free-standing (101) slab of tetragonal (P42/nmc) HfO2 with 5 cation layers, indexed with a = 3.6 Å, b = 3.6 Å, c = 5.2 Å, O adatoms in a peroxo configuration, 4 per 45 Å² cell on each face; one-shot HSE06 on r²SCAN+rVV10 orbitals and geometries (remark: not checked against measurements; the film left that phase as it relaxed, and what it became depends on the search; the k-mesh can miss a band edge); ionisation energy on the higher-vacuum-level side 8.40 eV; ionization energy of the surface with the lower vacuum level 8.26 eV; electron affinity (E_vac − EC), higher-E_vac face 3.30 eV; electron affinity (EA) on the lower-vacuum-level side 3.17 eV; calculated band-gap energy (counting any surface states) 5.10 eV
free-standing ZrO2 slab (parent phase: polar orthorhombic Pca21, orientation: (010), cation layers: 6), polar axis along c, 2 O replaced by NH on each surface per 27 Å² cell; HSE06 on r²SCAN+rVV10 geometries (remark: this method missed its lab check; sensitive to the arrangement of H; the k-mesh can miss a band edge); ionisation energy from the bulk band edge (mean of both faces) 6.88 eV